Simulation summary

We ran RPBE on TiAl (space group P4/mmm) (L1_0 structure, uniaxial compression along [100], other stresses relaxed) (remark: not checked against measurements) and found that its first-peak true compressive stress of the perfect crystal is 9.74 GPa and its compressive engineering strain at peak stress is 14 %.
When ZnO (space group P63mc) (wurtzite, uniaxial compression along [10-10], all other stress components relaxed) is calculated with GGA-PBEsol (remark: not checked against measurements), the first-peak true compressive stress of the perfect crystal is 11.0 GPa and the compressive engineering strain at peak stress is 14 %.
We ran r²SCAN on InAs (space group F-43m) ([111] compression with full transverse and shear relaxation) (remark: not checked against measurements; in r2SCAN an instability sets in before the peak) and found that its first-peak true compressive stress of the perfect crystal is 14.6 GPa, its compressive engineering strain at peak stress is 22 % and its ideal strength normalized by Young's modulus is 0.155.
When CdTe (space group F-43m) ([110] compression with full transverse and shear relaxation) is calculated with r²SCAN (remark: not checked against measurements; in r2SCAN an instability sets in before the peak), the first-peak true compressive stress of the perfect crystal is 14.2 GPa, the compressive engineering strain at peak stress is 22 % and the ideal strength normalized by Young's modulus is 0.355.